DFT results

| formula | symmetry | functional | remark | result |
|---|---|---|---|---|
| NaCoH4 | Imma | r2SCAN | the crystal is unstable | mean energy to give off all its H2 0.11 eV per molecule |
| NaGaH4 | P21/c | r2SCAN | the crystal is unstable | mean energy to give off all its H2 -0.14 eV per molecule |
| LaMg2H7 | P41212 | r2SCANh | - | mean energy to give off all its H2 1.15 eV per molecule; mass that it can give off as H2 3.63 % |
| ScIrH6 | R-3m | r2SCAN | the crystal is unstable | mean energy to give off all its H2 0.07 eV per molecule |
| LiBH4 | Pnma | r2SCAN | - | mean energy to give off all its H2 0.88 eV per molecule; mass that it can give off as H2 18.51 % |
| MgBeH4 | Cmcm | r2SCANh | - | mean energy to give off all its H2 0.56 eV per molecule; mass that it can give off as H2 10.80 % |
| BaSiH6 | R-3m | r2SCAN | - | mean energy to give off all its H2 0.50 eV per molecule; mass that it can give off as H2 3.53 % |
| Mg2RhH5 | P4/nmm | r2SCAN | - | mean energy to give off all its H2 0.71 eV per molecule; mass that it can give off as H2 3.22 % |
| VMnH4 | I41/amd | r2SCAN | - | mean energy to give off all its H2 0.27 eV per molecule; mass that it can give off as H2 3.67 % |
| LiAlH4 | Pbcn | r2SCAN | - | mean energy to give off all its H2 0.49 eV per molecule; mass that it can give off as H2 10.62 % |
| MgAlH5 | P21/c | r2SCANh | - | mean energy to give off all its H2 0.44 eV per molecule; mass that it can give off as H2 8.95 % |
| Mg3W2H18 | P-3 | r2SCANh | - | mean energy to give off all its H2 0.38 eV per molecule; mass that it can give off as H2 3.96 % |
| MgBe2H6 | P21/c | r2SCAN | the crystal is unstable | mean energy to give off all its H2 0.31 eV per molecule |